[r2SCAN+rVV10] β-Si3N4(0001) (6.0 NH2/nm², 6.0 NH/nm²), Si atom (in a molecule with no bond to the surface; bonded to 3 O and C) of intact adsorbed SiPh(OMe)3, surface coverage 0.67 nm⁻²: bond length Si-O = 1.63 Å, bond length Si-C = 1.85 Å, height above the adsorbate-free surface's top heavy atom = 3.5 Å
[r2SCAN+rVV10] amorphous SiO2 bearing 2.1 trimethylsiloxy (OSiMe3) groups and 2.1 OH per nm², surface Si atom (bonded to O and 2 C, and to O of the adsorbate; 1.2 Å below the adsorbate-free surface's top heavy atom) beside reacted CF3COOH (turned into C3H4F3O2 (with CH3 from the slab, on Si)), surface coverage 0.69 nm⁻² (remark: one small patch, and a learned potential made the glass; the surface is metastable, as it has a lower form; other products may be lower): bond length Si-O = 1.65 Å, shortest bond length Si-C = 1.84 Å, longest bond length Si-C = 1.85 Å, bond length Si-O (to the adsorbate) = 1.66 Å